First-principles data

| Compound | Symmetry | System | lab value | Functional | Remark | Result |
|---|---|---|---|---|---|---|
| WMnNiAl | #216 | - | - | MACE-MPA-0 (machine-learned potential) | - | formation energy from the elements -0.15 eV/atom |
| anti-CdI2-type Ti2O | P-3m1 | +3% shear strain between [11-20] and [1-100] | - | BEEF-vdW | without LO-TO splitting | ω_max(Γ) 478 cm-1 |
| Ba2N2F | #15 | +2% biaxial strain in the (001) plane, other dimensions held | - | r2SCAN | - | average nearest-neighbor distance ⟨d_NN⟩ 2.095 angstrom; minimum first-shell distance around N 1.285 angstrom; longest center-to-vertex distance in the N coordination polyhedron 1.285 angstrom |
| zinc-blende aluminium arsenide | - | - | smallest direct gap = 3.14 eV (zincblende, 300 K, transmission) | HSE06 | - | theoretical minimum vertical band gap 2.874 eV |
| In4Al3As2P5 | #160 | - | - | HSE06 | - | theoretical minimum vertical band gap 1.456 eV; hole effective mass (harmonic mean over directions) 0.263 mₑ |
| GaAlAsSb | Pmm2 | at 4.5 GPa | - | PBEsol | - | cell volume per atom 24.2 Å^3/atom |
| PdO2 | P63mc | - | - | LDA | - | CBM effective mass 0.75 mₑ |
| ordered Ba2Zn0.5Cd0.5 | #65 | -3% biaxial strain in the (001) plane | - | PET-OMat-S (machine-learned potential) | without LO-TO splitting | ω_max(Γ) 98 cm-1 |
| LuHAt2 | P63/mmc | - | - | rVV10 | - | cell volume per atom 27.8 Å^3/atom |
| TaIrTiAl | #216 | - | - | MS2 | not the ground state | cell volume per atom 15.5 Å^3/atom |
| ScInS2 | #194 | - | - | r2SCAN | - | formation energy from the elements -1.52 eV/atom |
| In7PAs6 | R3m | +2% uniaxial strain along [11-20], other dimensions held | - | HISS | - | theoretical minimum vertical band gap 0.755 eV; energy relative to the unstrained structure 4.021 meV per atom; uniaxial normal stress (compression negative) 2.304 GPa |